Simulation summary

compound; symmetry; case; theory; remark; result
tetragonal PbTiO3; P4mm, No. 99; Cu atom occupying a Pb lattice site; DD-RSH-CAM; -; "dNN(Cu–O) at q = 0 1.93 Å; distance of the Cu atom from the lattice site, charge 0 1.20 Å; dNN(Cu–O) at q = -1 2.19 Å; distance of the Cu atom from the lattice site, charge -1 0.63 Å"
amorphous indium gallium zinc oxide with an atomic ratio of In:Ga:Zn = 4:2:3; -; "O atom (bonded to 2 Ga and 1 Zn; 1.50 Å from the defect) at interstitial H (charge +1; as a hydroxyl; nearest metals Zn at 2.5 Å, Zn at 2.5 Å, In at 2.5 Å, Ga at 2.8 Å and Ga at 2.8 Å)"; HSE06 on r2SCAN geometries; "such values missed their lab check; a learned potential made the glass"; NQCC C_Q for ¹⁷O 3.99 MHz